Calculated properties

HgNa$_{2}$Br$_{2}$I$_{2}$ (No. 1)
functional: TM
directionally averaged hole effective mass (harmonic mean): 1.383 mₑ

Pb$_{3}$BaS$_{4}$ (No. 65)
functional: DFT-r2SCAN
cell length a: 8.615 Å
lattice parameter b: 12.17 Å
cell length c: 4.310 Å
density: 6.520 g cm⁻³
average distance from each atom to its closest neighbor: 3.017 Å

Mg3BN3 (P4/mmm), +2.4% uniaxial strain along [001]
functional: DFT-HSE06
computed minimum direct band gap: 1.671 eV

CdSbO2I (P21/m)
functional: DFT-HSE06
computed minimum direct band gap: 2.749 eV
directionally averaged hole effective mass (harmonic mean): 0.729 mₑ
arithmetic mean of the Voigt and Reuss shear moduli: 15.02 GPa
VRH-averaged elastic modulus E: 40.99 GPa
polycrystalline Poisson's ratio ν (Hill average): 0.365
aggregate compressional wave velocity V$_{P}$: 3.375 km/s

ordered LuNiGe$_{0.5}$Si$_{0.5}$ (No. 187)
functional: DFT-HSE06
near-Fermi-level density of states (DOS, window half-width ≈ 0.2 eV): 0.492 states/eV per atom

In$_{2}$Hg$_{2}$Sr (No. 139), with the lattice vectors of SrHg$_{2}$Al$_{2}$
functional: MACE-MPA-0 (machine-learned potential)
lowest optical phonon frequency at Γ (imaginary shown as negative): 33.75 cm⁻¹

Bi$_{3}$Y$_{3}$La$_{3}$Te$_{2}$Se (No. 8), at 4 GPa
functional: PET-MAD-S 1.6 (machine-learned potential)
volume: 29.9 A^3/atom

InZnTiZr (No. 99)
functional: DFT-r2SCAN
volume: 18.6 A^3/atom

ZrCs$_{2}$Br$_{5}$I (No. 107)
functional: DFT (LDA)
direction-averaged optical dielectric constant: 3.647
static refractive index n(0) averaged over directions: 1.910
n$_{e}$ − n$_{o}$: 0.041

zinc-blende BP (F-43m), -1% biaxial strain in the (110) plane
functional: PET-OMat-S (machine-learned potential)
mean phonon thermal conductivity κ$_{ph}$ at a temperature of 300 K: 454.1 W/m-K
directionally averaged lattice thermal conductivity at room temperature without isotope scattering: 509.8 W/m-K
experiment: unstrained BP (cubic, F-43m): thermal conductivity = 500 W/(m K) (298 K)

PbIn$_{2}$SrCl$_{6}$ (No. 146)
functional: DFT-PBEsol
compression modulus: 18 GPa

NaSeO$_{4}$ (No. 2)
functional: MACE-MPA-0 (machine-learned potential)
arithmetic mean of the Voigt and Reuss shear moduli: 14.02 GPa
VRH-averaged elastic modulus E: 36.03 GPa
polycrystalline Poisson's ratio ν (Hill average): 0.285
aggregate compressional wave velocity V$_{P}$: 3.921 km/s
transverse elastic wave velocity in the polycrystal: 2.152 km/s
Debye temperature derived from elastic moduli: 288.5 K

AuPtPd$_{2}$ (No. 123)
functional: EAM (force field)
arithmetic mean of the Voigt and Reuss shear moduli: 47.96 GPa
VRH-averaged elastic modulus E: 133.5 GPa
elastic constant C$_{11}$: 308.3 GPa
elastic constant C$_{12}$: 149.5 GPa
elastic constant C$_{13}$: 180.4 GPa
elastic constant C$_{33}$: 225.6 GPa

SnGaK (No. 194)
functional: BEEF-vdW
transverse elastic wave velocity in the polycrystal: 2.000 km/s
Debye temperature derived from elastic moduli: 200.5 K

ordered In$_{0.6}$Al$_{0.4}$P$_{0.8}$Sb$_{0.2}$ (No. 160), (0001) plane strained biaxially by +1.5%
functional: optB86b-vdW
near-Fermi-level density of states (DOS, window half-width ≈ 0.2 eV): 0.032 states/eV per atom

Co$_{7}$Ag (No. 123)
functional: DFT-PBEsol
volume: 11.2 A^3/atom

GaAg$_{2}$BTe$_{3}$Se (No. 1)
functional: PBEsol+D3
energy of mixing ΔE$_{mix}$ (reference states: Ag$_{2}$GaBSe$_{4}$ and Ag$_{2}$GaBTe$_{4}$, both in space group I$\bar{4}$): 1.559 meV per atom

AlCuCsF$_{6}$ (No. 5)
functional: r²SCAN+rVV10
volume: 16.5 A^3/atom

Pt$_{8}$Re (No. 139)
functional: DFT (LDA)
formation enthalpy: -0.06 eV atom⁻¹

ordered Ge$_{0.5}$Si$_{3.5}$C (No. 160), (0001) plane strained biaxially by -1%
functional: HSE03
near-Fermi-level density of states (DOS, window half-width ≈ 0.2 eV): 0.068 states/eV per atom
energy relative to the unstrained structure: 2.305 meV per atom
average in-plane stress (tensile positive): -2.285 GPa

In2Ga3NAs4 (R3m), +3% biaxial strain in the (0001) plane
functional: DFT-r2SCAN
remark: without LO-TO splitting
highest phonon wavenumber at q = 0 (without LO–TO splitting): 581 cm⁻¹

ordered Si$_{0.5}$Ge$_{0.5}$ (No. 156), (0001) plane strained biaxially by +1.5%
functional: DFT-PBEsol
lowest optical phonon frequency at Γ (imaginary shown as negative): 56.49 cm⁻¹

Zn$_{2}$AgNi$_{2}$Ca (No. 164)
functional: DFT-PBEsol
formation enthalpy: -0.12 eV atom⁻¹

ZnPdPtZr (No. 216)
functional: SevenNet-0 (machine-learned potential)
lowest optical phonon frequency at Γ (imaginary shown as negative): 46.90 cm⁻¹